DFT results

According to r2SCAN+U, Sr₂YNi₂AlO₇ [Ima2, no. 46] has an average Bader volume per Sr atom of 16.2 Å^3, an average Bader volume per Y atom of 12.3 Å^3, an average Bader volume per Ni atom of 9.7 Å^3, an average Bader volume per Al atom of 3.6 Å^3 and an average Bader volume per O atom of 14.2 Å^3.

At the r2SCAN+SOC level, LiY₄AgO₈ [Cmmm, no. 65] shows a r2SCAN band gap with spin-orbit coupling of 1.54 eV.